the aqueous cleavage of the Si-C bond of Si(OSiH3)2(OH)-CH3 (a cluster model of a low-k organosilicate) by acid hydrolysis with H3O⁺, 3 further explicit waters, etchant at 1 mol/L, dissociative path by r2SCAN-D4/SMD//B3LYP-D4 (remark: this method missed its lab check; no saddle was found, so a constrained structure stands in for it; in ωB97M-V/SMD it lies below a neighboring minimum, so is no barrier from that side; probably too high, as the hydronium must stay beside the bond) → Gibbs energy of the third transition state relative to the separated reactants (Si-O forms, Si-C breaks and H transfer, 25 °C) 173.5 kJ/mol
gas-phase ion-pair formation e⁻ + Ru(allyl)Cl(CO)3 → Ru(allyl)Cl(CO)2⁻ + CO⁺ + e⁻ by B2GP-PLYP-D3(BJ)//ωB97X-D3(BJ) (remark: not checked against measurements) → 0 K thermochemical limit for the reaction 13.61 eV
cubic Ag (Fm-3m), freestanding 0.41 nm thick membrane with (100) surface orientation, made, 2 atomic layers by PBEsol on rescaled r2SCAN geometries (remark: not checked against measurements) → excess energy with respect to bulk at 0 K 0.582 eV atom⁻¹, excess energy normalized by the nominal surface area at 0 K 1.14 J/m^2
the reaction TaCp(NH)(CO)2* → TaCp(NH)(CO)* + CO* on N-terminated ε-TaN(10-11) by harmonic transition-state theory on optB88-vdW//rev-vdW-DF2 (remark: the same calculation in rev-vdW-DF2 missed its lab check on barriers) → log10 k_fwd (s⁻¹) at 200 °C 8.7, log10 k_fwd (s⁻¹) at 300 °C 9.4, log10 k_fwd (s⁻¹) at 400 °C 9.8, log10 of the reverse reaction rate per site in s⁻¹ at unit coverages and 300 °C 8.2